Simulation summary

An O atom (bonded to 1 In and 2 Ga; to 2 In and 2 Ga without the defect; 3.73 Å from the defect) at an O vacancy (charge +2; the missing O was bonded to 3 In and 1 Zn; nearest metals Zn at 1.7 Å, In at 2.2 Å, In at 2.3 Å, Ga at 3.1 Å and Ga at 3.3 Å) in amorphous-phase InGaZnO<sub>4</sub> was studied in LAK on r²SCAN geometries (remark: such values missed their lab check; a learned potential made the glass; includes a lasting rearrangement of the glass), where its C_Q(¹⁷O) equals -2.59 MHz.